DFT results

- a-InGaZnO (In:Ga:Zn = 1:1:4), Zn atom (neighbours O at 1.90, 1.94 and 1.99 Å; H at 1.75 Å; nearest metal Zn at 2.83 Å; 1.75 Å from the defect) at an O vacancy holding one H (charge 0; as H on metal; the missing O was bonded to 1 In and 2 Zn; nearest metals Zn at 1.8 Å, Zn at 1.9 Å, In at 2.5 Å, Zn at 2.8 Å and In at 3.0 Å): r2SCAN meta-GGA (remark: not checked against measurements; a learned potential made the glass; the isotropic part lacks core polarization; this form is never the stable one in HSE06) zinc-67 isotropic hyperfine constant 10.0 MHz, principal value of A(⁶⁷Zn) with the smallest magnitude 7.8 MHz, intermediate-magnitude principal component of the zinc-67 hyperfine interaction 9.6 MHz, ⁶⁷Zn hyperfine coupling Azz (largest-magnitude principal value) 12.6 MHz
- amorphous oxide of Ga and Zn in the atomic ratio 1:5, Zn atom (neighbours O at 1.92, 1.96, 1.99 and 2.10 Å; nearest metal Zn at 2.77 Å; 4.54 Å from the defect) at an O vacancy with one H 3.4 Å away (charge 0; as H on metal; the missing O was bonded to 1 Ga and 3 Zn; the metals nearest to the vacant site are Ga at 1.6 Å, Zn at 1.9 Å, Zn at 2.4 Å, Zn at 2.5 Å and Zn at 3.3 Å): HSE06 on r²SCAN geometries (remark: not checked against measurements; a learned potential made the glass; the structure isn't a minimum in HSE06; the isotropic part lacks core polarization; this form is never the stable one in HSE06) zinc-67 isotropic hyperfine constant 8.3 MHz, principal value of A(⁶⁷Zn) with the smallest magnitude 7.4 MHz, intermediate-magnitude principal component of the zinc-67 hyperfine interaction 7.6 MHz, ⁶⁷Zn hyperfine coupling Azz (largest-magnitude principal value) 9.9 MHz